First-principles data

compound & theory & ΔH of reaction at 298 K [kJ/mol] & ΔrG(100 °C, 1 bar) [kJ/mol] & ΔrG(200 °C, 1 bar) [kJ/mol] & ΔrG(300 °C, 1 bar) [kJ/mol] & ΔrG(400 °C, 1 bar) [kJ/mol] \\
\hline
gas-phase conversion of SiH(CH3)3 to SiH(CH3)2(NHNH2) via protonolysis by N2H4 with release of CH4 & ωB97M-V//ωB97X-D3(BJ) & -59.4 & -56.3 & -55.2 & -54.1 & -53.0 \\